At the HSE level, a neutral Zn vacancy (site 1 of 2) in CaAu6Zn6 (C2/m) (26-atom cell, from the pure elements) (remark: doubtful: it includes the strain energy of another functional's geometry) shows a defect formation energy of 0.94 eV. According to GGA-PBEsol, a neutral N interstitial in Ga3B3NAs5 (P2) (24-atom cell) has a calculated gap between filled and empty levels of 0.000 eV. At the r²SCAN level, AgK2Rb3Sb2 (10-10) (R-3m) (8.7 Å thick film) shows a mean distance to the nearest neighbour of 3.189 Å, a distance between the film's outermost nuclei of 9.780 Å and a shortest distance between two atoms of 2.587 Å. According to GGA-PBEsol, Mg2MnGaN4 (Pmn21) has a volume of 11.7 Å³/atom. According to HSE06@PBE, ordered Sn0.5Si0.5O2 (010) (Cmmm) (6.4 Å thick film) has a calculated band gap of 3.47 eV. According to GGA-PBEsol, neutral C_i in ordered Hf0.2Zr0.8C (I4/mmm) (cell size N_atoms = 50) has a density of states within about 0.4 eV of the Fermi level of 0.174 states/eV per atom. At the PBEsol+DMFT level, Al4V8CN3 (P-3m1) shows a largest lasting moment of a d shell in the paramagnet of 0.242 μB and a largest instantaneous moment of a d shell of 1.840 μB. At the GGA-PBEsol level, Hg substituting for Al in Zr3AlC2 MAX phase (P63/mmc) (1 in 6) shows a substitution energy of 0.18 eV. According to GGA-PBEsol, V substituting for Zr (site 2 of 2) in Mg2Zr3O8 (C2/m) (1 in 6) has a net spin moment of the cell of 1 μB and a largest spin moment on one atom of 0.780 μB. At the HSE06+D3(BJ) level, a neutral Sn vacancy in La2SnI2 (P-3m1) (35-atom cell) (remark: doubtful) shows a calculated widest gap near the Fermi level of 0.288 eV. According to HSE12s, Ni5Pt6P (001) (Immm) (5.7 Å thick film) has a calculated band gap of 0.00 eV. According to GGA-PBEsol, Mn3C2 (R-3c) has a net moment of 1.00 μB/atom. According to MACE-MPA-0 (machine-learned potential), Sr2CaCr3Ni3P6 (F222) has a transverse speed of sound in a polycrystal of 2.526 km/s and an elastic Debye temperature of 325.6 K. At the LDA level, Pt2RhCoFe8 (C2/m) shows a net moment of 2.12 μB/atom. According to HSE, Al_Ge (next to 1 Ge, 1 Si and 2 Sn) in ordered Sn0.3Ge0.3Si0.4 (Cm) (1 out of 9) (remark: doubtful: it includes the strain energy of another functional's geometry) has a substitution energy of 0.50 eV. According to HSE, Ag_Au in Ga7AuLa2 (P-4m2) (1 out of 4) has a substitution energy of 0.65 eV. According to GGA-PBEsol, Cl_F in RbF2 (I4/mmm) (1 out of 16) has a substitution energy of 0.17 eV. According to HSE, HfSr2S4 (100) (Pbam) (18.2 Å thick film) has a calculated smallest direct gap of 2.455 eV. According to mBEEF, ordered HgSe0.5Te0.5 (110) (Pmn21) (8.0 Å thick film) has an electron affinity of 4.45 eV. At the r²SCAN level, ordered Fe2Ga0.5Al2.5 (110) (P4/mmm) (6.2 Å thick film) (remark: doubtful: it includes the strain energy of another functional's geometry) shows a surface energy of 1.42 J/m2. At the PET-OMat-S (machine-learned potential) level, Si8Ge5CSn2 (Pm) shows a longitudinal speed of sound in a polycrystal of 5.418 km/s, a transverse speed of sound in a polycrystal of 2.995 km/s and an elastic Debye temperature of 357.1 K. According to r²SCAN, Sr2ZnAsBi (Cmc21) has an energy of formation of -1.01 eV/atom. According to r²SCAN+SOC, Cu2Cs2SSe (010) (Amm2) (5.4 Å thick film) (remark: doubtful: it includes the strain energy of another functional's geometry) has a surface energy of 0.21 J/m2. According to BLYP, Ba substituting for Y (site 1 of 2) in Y6PAs5 (C2/m) (1 in 18) has a density of states within about 0.4 eV of the Fermi level of 0.181 states/eV per atom. According to GGA-PBEsol, neutral v_N (site 1 of 6) in Al2InB3N6 (Cm) (cell size N_atoms = 36) (remark: doubtful: the moment doesn't fit the electron count, so bands are partly filled on this k-mesh) has a net spin moment of the cell of 0.850 μB and a largest spin moment on one atom of 0.073 μB. According to r²SCAN, neutral Ag_i in In2ZnAg9 (P4/mmm) (cell size N_atoms = 24) has a density of states within about 0.4 eV of the Fermi level of 0.268 states/eV per atom. According to HSE, a neutral N vacancy (site 2 of 4) in ScIn6GaN8 (C2/m) (32-atom cell) has a calculated widest gap near the Fermi level of 0.387 eV and a calculated gap between filled and empty levels of 0.000 eV. According to r²SCAN, Bi3Se3O (P63/m) (remark: doubtful) has a density of states within about 0.4 eV of the Fermi level of 0.289 states/eV per atom. At the r²SCAN level, CsK2InBr4 (I4/mmm) shows a mean electron mass of 0.52 m_e. At the HSE level, AuBa2P (11-20) (R-3m) (4.6 Å thick film) shows an electron affinity of 1.76 eV. At the GGA-PBEsol level, MoW2Ta3 (010) (Cmmm) (20.3 Å thick film) shows a density of states within about 0.2 eV of the Fermi level of 0.750 states/eV per atom. According to r²SCAN+D3(BJ)-ATM, a 2D sheet of CdVI4 has a largest spin moment on one atom of 2.796 μB.